DFT results

compound	space group	case	functional	remark	result
V2S2SeTe	P3m1	-	LDA	-	electronic density of states near the Fermi level (within about 0.4 eV) 0.684 states/eV per atom; spin polarisation near the Fermi level -18.62 %; largest on-site spin moment 0.831 μB
InY3P2N2	P4/mmm	-	r2SCAN	-	electronic density of states near the Fermi level (within about 0.4 eV) 0.146 states/eV per atom
Au	Fm-3m	Cu substituting for Au, 1 in 27	PW91	doubtful	electronic density of states near the Fermi level (within about 0.4 eV) 0.230 states/eV per atom
CoNiSi4	R-3m	-	SCAN	-	electronic density of states near the Fermi level (within about 0.4 eV) 0.182 states/eV per atom
Hf2Nb2C2PN	I4/mmm	neutral N-on-P antisite, 32-atom cell	PBE	-	electronic density of states near the Fermi level (within about 0.4 eV) 0.409 states/eV per atom
W2Mo2Ge3Si5	Amm2	Sn substituting for W (next to 3 Ge and 7 Si), 25% Sn	revPBE	-	electronic density of states near the Fermi level (within about 0.4 eV) 0.356 states/eV per atom
InAgAu3	P3m1	neutral In_Au (next to 3 Ag, 6 Au and 2 In), calculated in a cell of 30 atoms	PBE	-	electronic density of states near the Fermi level (within about 0.4 eV) 0.312 states/eV per atom
SnPtSSe3	P3m1	neutral S interstitial, 24-atom cell	PBE+D3(BJ)	-	electronic density of states near the Fermi level (within about 0.4 eV) 0.173 states/eV per atom
B2 CuPd	-	Co_Cu, substitution level 1/16	PBEsol	-	electronic density of states near the Fermi level (within about 0.4 eV) 0.737 states/eV per atom; spin polarisation near the Fermi level -22.60 %; total spin magnetic moment of the cell 3.683 μB; largest on-site spin moment 2.268 μB
PdPt3Ge2Si2	Pm	-	r2SCAN	-	electronic density of states near the Fermi level (within about 0.4 eV) 0.246 states/eV per atom
TiHf2C3	I4/mmm	neutral H_i, calculated in a cell of 30 atoms	BLYP	-	electronic density of states near the Fermi level (within about 0.4 eV) 0.160 states/eV per atom
CuZrSi2	P4/nmm	Ta_Zr, 25% Ta-doped	PBEsol	-	electronic density of states near the Fermi level (within about 0.4 eV) 0.259 states/eV per atom
C15 Al2Ca	Fd-3m	neutral Vac_Ca, calculated in a cell of 24 atoms	r2SCAN	-	electronic density of states near the Fermi level (within about 0.4 eV) 0.507 states/eV per atom
Al7Cu	C2/m	neutral Cu_Al (site 2 of 4), calculated in a cell of 32 atoms	PBEsol	-	electronic density of states near the Fermi level (within about 0.4 eV) 0.378 states/eV per atom
Nb3CN2	P-6m2	neutral Nb vacancy (next to 3 C and 3 N), 24-atom cell	r2SCAN	-	electronic density of states near the Fermi level (within about 0.4 eV) 0.313 states/eV per atom
NbW2Mo2C5	P3m1	Mn substituting for W (site 2 of 2), 1 in 8	PBEsol	-	electronic density of states near the Fermi level (within about 0.4 eV) 0.297 states/eV per atom